Simulation summary

Mg3La3Ir2Au (10-10) surface (space group P-62m, no. 189), 13.1-Å-thick slab; vdW-DF-cx (remark: doubtful: it includes the strain energy of another functional's geometry); surface energy per unit area: 1.37 J m⁻²
Pb4SnS5 (space group R-3m), (11-20) surface, 8.3 Å film; HSE (remark: doubtful: it includes the strain energy of another functional's geometry); surface energy per unit area: 0.16 J m⁻²
ordered Hg0.25Zn0.75S0.25Te0.75 (11-20) surface (space group P3m1, no. 156), 10.6-Å-thick slab; BEEF-vdW (remark: doubtful: it includes the strain energy of another functional's geometry); surface energy per unit area: 0.07 J m⁻²
CoB (space group Pnma), (110) surface, 3.9 Å film; GGA-PBEsol; surface energy per unit area: 3.07 J m⁻²
Ag3Zn4Al4 (1 0 0) surface (space group P-1, no. 2), 14.1-Å-thick slab; vdW-DF-cx (remark: doubtful: it includes the strain energy of another functional's geometry); surface energy per unit area: 1.41 J m⁻²
LaPdZn2Si (space group Imm2), (010) surface, 8.6 Å film; PET-OMat-S (machine-learned potential); surface energy per unit area: 1.01 J m⁻²
MgFe6Ge4 (0001) surface (space group R-3m, no. 166), 6.5-Å-thick slab; SevenNet-l3i5 (machine-learned potential); surface energy per unit area: 1.36 J m⁻²
Li4SeO5 (0 0 1) surface (space group C2/c, no. 15), 3.9-Å-thick slab; LDA (remark: doubtful: it includes the strain energy of another functional's geometry); surface energy per unit area: 0.96 J m⁻²
AuTlS2 (space group P4/mbm), (100) surface, 14.8 Å film; GGA-PBEsol; surface energy per unit area: 0.16 J m⁻²
LiNbO3-type MgTiO3 (11-20) surface (space group R3c, no. 161), 10.1-Å-thick slab; vdW-DF3-opt1 (remark: doubtful: it includes the strain energy of another functional's geometry); surface energy per unit area: 1.64 J m⁻²
ZrIrP (space group Pnma), (100) surface, 13.0 Å film; PET-OMat-S (machine-learned potential); surface energy per unit area: 2.24 J m⁻²
ordered In0.2Ga0.8As0.4Sb0.6 (11-20) surface (space group R3m, no. 160), 8.5-Å-thick slab; PET-MAD-S 1.6 (machine-learned potential); surface energy per unit area: 0.55 J m⁻²
Mg5CdS6 (space group C2/m), (010) surface, 16.6 Å film; SevenNet-l3i5 (machine-learned potential); surface energy per unit area: 0.83 J m⁻²
Sc3Au2Ga4 (0 0 1) surface (space group C2/m, no. 12), 21.9-Å-thick slab; PET-MAD-S 1.6 (machine-learned potential); surface energy per unit area: 1.25 J m⁻²
YNi4GaAl2 (10-10) surface (space group R-3m, no. 166), 5.8-Å-thick slab; HSEsol (remark: doubtful: it includes the strain energy of another functional's geometry); surface energy per unit area: 2.00 J m⁻²
TaZn3 (0001) surface (space group P63/mmc, no. 194), 11.1-Å-thick slab; LDA (remark: doubtful: it includes the strain energy of another functional's geometry); surface energy per unit area: 2.33 J m⁻²